Calculated properties

GeSn4SiN8 (space group Pm) by GGA-PBEsol (remark: doubtful: the cell and its end members may not have kept one structure) → formation energy referenced to the Pm phases of GeSi5N8 and GeSn5N8 36.83 meV/atom
GeSn3Si2N8 (space group Pm, no. 6) by GGA-PBEsol (remark: doubtful: the cell and its end members may not have kept one structure) → formation energy referenced to the Pm phases of GeSi5N8 and GeSn5N8 67.06 meV/atom